DFT results

formula	space group	case	method	remark	initial-state Si 2p BE shift vs. the perfect crystal (avg. of 3 atoms, 1.8 Å from defect center) [eV]	initial-state shift in Si 2p core-electron binding energy (ΔCEBE) from its perfect-crystal value, for a single atom 3.1 Å from the defect center [eV]	initial-state Si 2p BE shift vs. the perfect crystal (avg. of 3 atoms, 3.3 Å from defect center) [eV]	initial-state Si 2p BE shift vs. the perfect crystal (avg. of 6 atoms, 3.7 Å from defect center) [eV]	initial-state Si 2p BE shift vs. the perfect crystal (avg. of 2 atoms, 3.9 Å from defect center) [eV]	initial-state Si 2p BE shift vs. the perfect crystal (avg. of 3 atoms, 4.5 Å from defect center) [eV]
diamond cubic Si	Fd-3m	N on Si's site, charge -1	r2SCAN meta-GGA	such values missed their lab check; one k-point can split like atoms by about 0.3 eV; the frozen core may make Si's shifts 10 to 20% too large	0.58	-1.05	-0.35	-0.10	-0.28	-0.48